hexagonal Ta5Si3 [P63/mcm], neutral Si vacancy, 32-atom cell, Ta-rich
functional: GGA-PBEsol
remark: doubtful: it includes the strain energy of another functional's geometry
E$_{form}$: 2.4 eV

ordered Sb$_{2}$Se$_{0.5}$Te$_{2.5}$ [P1], V$_{\mathrm{Sb}}^{×}$ defect (site 2 of 4), pure-element reservoirs, 30-atom supercell
functional: PET-MAD-S 1.6 (machine-learned potential)
E$_{form}$: 1.2 eV

InGa$_{3}$Al$_{2}$N$_{6}$ [P3m1], O$_{\mathrm{i}}^{×}$ defect, pure-element reservoirs, 36-atom supercell
functional: GGA-PBEsol
remark: doubtful: it includes the strain energy of another functional's geometry
E$_{form}$: 0.4 eV

ordered Ge$_{0.2}$Si$_{0.8}$C [I$\bar{4}$m2], C$_{\mathrm{i}}^{×}$ defect, pure-element reservoirs, 50-atom supercell
functional: GGA-PBEsol
remark: doubtful: it includes the strain energy of another functional's geometry
E$_{form}$: 6.1 eV

ordered Si$_{0.5}$Ge$_{0.5}$ [C2/m], V$_{\mathrm{Si}}^{×}$ defect (site 2 of 3), in the silicon-rich limit, using a cell of 36 atoms
functional: LDA
remark: doubtful: it includes the strain energy of another functional's geometry
E$_{form}$: 3.4 eV

HfTiNbN$_{3}$ [Imm2], V$_{\mathrm{N}}^{×}$ defect (site 2 of 3), pure-element reservoirs, 30-atom supercell
functional: r²SCAN
remark: doubtful: it includes the strain energy of another functional's geometry
E$_{form}$: 3.0 eV

TiCoSi [P31m], V$_{\mathrm{Si}}^{×}$ defect (next to 3 Co and 6 Ti), pure-element reservoirs, 27-atom supercell
functional: GGA-PBE
E$_{form}$: 3.3 eV

CoZnO$_{2}$ [P$\bar{4}$m2], Co$_{\mathrm{Zn}}^{×}$ defect, pure-element reservoirs, 32-atom supercell
functional: r²SCAN
remark: doubtful: it includes the strain energy of another functional's geometry
E$_{form}$: 1.0 eV

NaCl, Cu$_{\mathrm{i}}^{×}$ defect, in the sodium-rich limit, using a cell of 32 atoms
functional: MACE-MPA-0 (machine-learned potential)
E$_{form}$: 2.4 eV

Ba$_{4}$Mg$_{2}$In$_{2}$Si$_{3}$Ge [Fmm2], V$_{\mathrm{In}}^{×}$ defect, pure-element reservoirs, 24-atom supercell
functional: MACE-MPA-0 (machine-learned potential)
E$_{form}$: 1.4 eV

Ge$_{5}$Si [P3m1], Si$_{\mathrm{i}}^{×}$ defect, in the silicon-rich limit, using a cell of 24 atoms
functional: PET-OMAD-S (machine-learned potential)
E$_{form}$: 3.1 eV

WAl$_{5}$ [P6$_{3}$22], Al$_{\mathrm{W}}^{×}$ defect, in the aluminum-rich limit, using a cell of 36 atoms
functional: GGA-PBE
E$_{form}$: 1.2 eV

SnPtS2Se2 [P3m1], neutral S vacancy (next to 3 Sn), 24-atom cell, from the pure elements
functional: rev-vdW-DF2
E$_{form}$: 1.5 eV

Al$_{2}$GaP$_{2}$As [P3m1], V$_{\mathrm{Ga}}^{×}$ defect, pure-element reservoirs, 24-atom supercell
functional: PBE+D3(BJ)
remark: doubtful: it includes the strain energy of another functional's geometry
E$_{form}$: 3.6 eV

WC-type MoC, N$_{\mathrm{i}}^{×}$ defect, in the molybdenum-rich limit, using a cell of 36 atoms
functional: PET-OMAD-S (machine-learned potential)
E$_{form}$: 3.3 eV

CdZn2Te3 [Cm], neutral Zn-on-Cd antisite (site 1 of 2), 36-atom cell, from the pure elements
functional: GGA-PBE
E$_{form}$: -0.1 eV

MgZnGe$_{2}$Sb$_{4}$ [I$\bar{4}$], Sb$_{\mathrm{Zn}}^{×}$ defect, pure-element reservoirs, 32-atom supercell
functional: PET-OMat-S+D3(BJ) (machine-learned potential)
E$_{form}$: 1.3 eV

Ba2HfO4 [I4/mmm], neutral Cu interstitial, 35-atom cell, from the pure elements
functional: GGA-PBEsol
E$_{form}$: 4.6 eV

YCu$_{4}$Al$_{8}$ [Immm], Y$_{\mathrm{Al}}^{×}$ defect (14-fold site), pure-element reservoirs, 26-atom supercell
functional: GGA-PBE
remark: doubtful: it includes the strain energy of another functional's geometry
E$_{form}$: 1.2 eV

Be4CuAl [Cm], neutral Be vacancy (12-fold site), under -4.5% of biaxial strain in the (110) plane, 36-atom cell, from the pure elements
functional: GGA-PBE
E$_{form}$: 0.2 eV

GaAl$_{2}$PAs$_{2}$ [P3m1], As$_{\mathrm{Ga}}^{×}$ defect, pure-element reservoirs, 24-atom supercell
functional: r²SCAN
remark: doubtful: it includes the strain energy of another functional's geometry
E$_{form}$: 2.4 eV

GaAlBAs$_{3}$ [P3m1], V$_{\mathrm{Ga}}^{×}$ defect, pure-element reservoirs, 24-atom supercell
functional: GGA-PBE
E$_{form}$: 2.6 eV

InCu$_{3}$O$_{2}$ [R$\bar{3}$m], O$_{\mathrm{i}}^{×}$ defect, pure-element reservoirs, 24-atom supercell
functional: MACE-MPA-0 (machine-learned potential)
E$_{form}$: -1.6 eV

Zr$_{3}$TaC$_{4}$ [R$\bar{3}$m], V$_{\mathrm{Zr}}^{×}$ defect (site 2 of 2), pure-element reservoirs, 32-atom supercell
functional: GGA-PBEsol
E$_{form}$: 9.2 eV